Calculations on tetragonal intermetallic Y5Co2Ir (space group I4/mcm) with DFT-r2SCAN yield an average Bader charge of Y of 1.37 e, an average Bader charge of Co of -1.84 e and an average Bader charge of Ir of -3.18 e. With r²SCAN+U, we obtain for tetragonal Rb2NaVOF5 (space group I4mm) an average Bader charge of Rb of 0.90 e, an average Bader charge of Na of 0.90 e, an average Bader charge of V of 2.27 e, an average Bader charge of O of -0.99 e and an average Bader charge of F of -0.80 e. Calculations on Cs2KPaS4 (space group P2/m) with r²SCAN+rVV10 yield an average Bader charge of Cs of 0.79 e, an average Bader charge of K of 0.80 e, an average Bader charge of Pa of 2.35 e and an average Bader charge of S of -1.18 e. With r²SCAN+rVV10, we obtain for monoclinic magnesium cadmium selenide (MgCdSe2) (space group Pc) an average Bader charge of Mg of 1.65 e, an average Bader charge of Cd of 0.81 e and an average Bader charge of Se of -1.23 e.